Al(N(CH3)2)(Me-amd) adsorbed on Al-terminated θ-CuAl2(001) (Me-amd: N,N'-dimethylacetamidinate) was studied in rev-vdW-DF2, where its intra-adsorbate C–C bond length equals 1.53 Å.
The point defect Ru(Mo) in MoP [P-6m2, no. 187] was studied in PBEsol on r2SCAN geometries (remark: not checked against measurements), where its solution energy of Ru relative to bulk Ru and bulk Mo equals 0.94 eV.
t-ZrO2:Cr (P42/nmc) with 6.25% Cr on the cation sublattice and 1.56% charge-compensating V_O on the O sublattice (no applied stress, one SQS realization with cell contents Zr30Cr2O63) was studied in HSE06 on r2SCAN+rVV10 geometries (remark: not checked against measurements), where its highest occupied electronic level measured from that of the polar Pca2_1 structure, with energies lined up at the anions equals 0.39 eV and its conduction-band offset relative to the polar Pca21 phase (anion-aligned) equals -0.22 eV.
gaseous Y(OMe) (name: methoxoyttrium) was studied in ωB97M-V//ωB97X-D3(BJ) (remark: not checked against measurements), where its ionization energy without geometry relaxation equals 6.09 eV and its ionization energy (adiabatic) equals 6.05 eV.
Within r2SCAN+rVV10, the reaction HfCl4 → HfCl3* + Cl* at a full inhibitor layer of hexafluoroacetylacetone (enol) (bound by Hhfac → C5HO2F6* + ½ H2; 2.7 per nm²), less one molecule per cell, on clean copper (111) surface (1.48 nm² surface unit cell) (remark: the inhibitors move aside, over an unknown barrier) is found to have a dTS(Hf–Cl), reacting atoms of 3.20 Å and a dTS(Cl–Cu), reacting atoms of 2.34 Å.
Within r2SCAN with HSE06 band edges, the point defect Mo(Hf) in monoclinic HfO2 [P21/c, no. 14] (under the most favourable growth conditions for the dopant, Δμ_Mo = 0 eV and Δμ_Hf = -5.07 eV relative to the elemental phases) (remark: not checked against measurements) is found to have a formation energy E_f of the defect with charge +2 for a Fermi level at the top of the valence band of -4.03 eV, a formation energy E_f of the defect with charge +1 for a Fermi level at the top of the valence band of -1.92 eV, a formation energy E_f of the defect with charge 0 for a Fermi level at the top of the valence band of 0.74 eV, a formation energy E_f of the defect with charge -1 for a Fermi level at the top of the valence band of 4.68 eV, a formation energy E_f of the defect with charge -2 for a Fermi level at the top of the valence band of 10.24 eV and a formation energy E_f of the defect with charge -3 for a Fermi level at the top of the valence band of 15.69 eV.
the reaction CH3C* → CH3* + C* on Ru(10-11) was studied in optB88-vdW//rev-vdW-DF2 (remark: not checked against measurements), where its reaction energy E_rxn, non-interacting separate adsorbates equals 0.03 eV.
acetylacetone (enol) adsorbed on AlN(0001), with NH2 on three in four of the top Al atoms and NH3 on the rest (undissociated, 1.00 molecules/nm²) was studied in r2SCAN+rVV10 (remark: the slab has an unscreened polarization field), where its shortest adsorbate-surface H···H contact (non-bonded) equals 2.22 Å.
Within LAK on r2SCAN geometries, an O atom (bonded to 3 Ga; 2.39 Å from the defect) at an O vacancy holding one H (charge -1; as H on metal; the missing O was bonded to 3 Ga; nearest metals Ga at 1.1 Å, Ga at 1.6 Å, Ga at 2.5 Å, Ga at 3.1 Å and Ga at 3.4 Å) in amorphous Ga2O3 (a-Ga2O3) (remark: such values missed their lab check; a learned potential made the glass; metals trap two of the electrons, and in HSE06 such forms are almost never as stable as charge +1) is found to have a C_Q (e²qQ/h) of ¹⁷O of 6.32 MHz.
The point defect Ru(Ti) in TiTaN2 [I41/amd, no. 141] (chemically ordered alloy) was studied in optB86b-vdW on r2SCAN geometries (remark: not checked against measurements), where its solution energy of Ru relative to bulk Ru and bulk Ti equals 4.94 eV.
Within r2SCAN + spin-orbit coupling + Boltzmann transport with a constant mean free path, LuPdGa [Pnma, no. 62] (structure optimized with r2SCAN, axes chosen so that c > a > b) (remark: not checked against measurements) is found to have a Δρ⊥/ρ0 (orbital, averaged over three axes, Bλ = 100 T·nm) of 3.4 %, a Δρ⊥/ρ0 (orbital, averaged over three axes, Bλ = 1000 T·nm) of 65 %, an orbital Δρ∥/ρ0 averaged over three axes at Bℓ = 100 T·nm of 1.1 % and an orbital Δρ∥/ρ0 averaged over three axes at Bℓ = 1000 T·nm of 16 %.
Within scalar-relativistic Hartree-Fock, an isolated pair of neutral Sc and Kr atoms (lowest electronic state found, head-on collision, by centre-of-mass energy) (remark: not checked against measurements) is found to have a r_min(E = 1000 eV) of 0.550 Å and a r_min(E = 3000 eV) of 0.3807 Å.
Within ωB97M-V//ωB97X-D3(BJ), the gas-phase ion-pair formation e⁻ + SiF3(hfac) → SiF2(hfac)⁺ + F⁻ + e⁻ (hfac: hexafluoroacetylacetonato) (remark: not checked against measurements) is found to have a 0 K thermochemical threshold energy of 9.10 eV.
Within PBE0-D3(BJ), the gas-phase reaction BMe2(CH2SiMe3) → BMe2 + CH2SiMe3 (remark: not checked against measurements) is found to have a bond dissociation energy at 298 K (as an enthalpy) of 428.3 kJ/mol and a molar reaction entropy Δ_rS_m at 298 K and 1 bar of 201 J/(mol K).
Within r2SCAN+rVV10, La-substituted Ga0.75Sc0.25N in the layered hexagonal phase, kept flat, with La at 12.5% cation-site occupancy (no applied stress, one SQS realization with cell contents Ga30Sc12La6N48) (remark: not checked against measurements) is found to have an a-axis lattice constant of 3.526 Å and a unit-cell dimension along the c axis of 4.744 Å.
the reaction TiCl2(NH2)2(g) → TiCl2(NH2)(g) + NH2(g) was studied in PBE0-D3(BJ)//ωB97X-D3(BJ) (remark: not checked against measurements), where its bond cleavage energy at 0 K equals 3.33 eV.